First-principles data

According to r2SCAN+rVV10, the reaction Si-O + HBr → Si-Br + H-O of one molecule with one Si-O bond in a-HfSiO4 (at one 1.61 Å bond between the attacked Si (bonded to 4 O) and the leaving O (bonded to 1 Si and 1 Hf, bond angle 109°), selected for its low transition state) (remark: not checked against measurements; a learned potential made the glass; other bonds change too; the search is unsure in glasses with a metal; the molecule is no longer intact at the start) has an energy of the molecular precursor state relative to the gas-phase molecule plus the empty glass of -0.27 eV.
According to r2SCAN ΔSCF on r2SCAN+rVV10 geometries, a Ru atom (in a molecule with no bond to the surface; bonded to 10 C) of intact adsorbed (2,4-dimethylpentadienyl)(ethylcyclopentadienyl)ruthenium on β-Si3N4(0001) surface with 6.0 NH2 and 6.0 NH groups per nm² (adsorbed at an areal density of 0.67/nm²) (remark: its lab check passed, but had no case like this; its calibration, in a metal, may not carry over; less sure for a transition metal in a compound) has a BE(Ru 3d5/2) relative to E_vac of the surface prior to adsorption (single-line experimental calibration) of 285.02 eV.
According to r2SCAN + Kubo-Greenwood on PBEsol geometries, nitrogen atoms inserted at random interstitial positions in tetragonal Ru2Al3 (space group #139) (N_defects/N_sites = 6.0/100, static ions, directional average) (remark: not checked against measurements; over 15% unsure, as the sampled cells differ; the cells have too few levels near the Fermi level for a sure extrapolation; the true value may be far higher, owing to localization) has an electrical resistivity in the T → 0 limit of 326 μΩ·cm and a ratio of residual resistivity ρ_0 to defect content of 54 μΩ cm per % of sites.
At the r2SCAN+rVV10 level, Pca2₁ HfO2 with 12.5% Gd on cation sites, compensated by vacancies on 3.12% of O sites (0% biaxial strain relative to the polar phase's (111) plane, lowest-energy orientation for this phase, one Hf28Gd4O62 SQS cell) (remark: not checked against measurements) shows a shortest edge length of the pseudo-cubic unit cell of 5.074 Å, an intermediate edge length of the pseudocubic cell of 5.125 Å and a longest cell edge in the pseudocubic setting of 5.250 Å.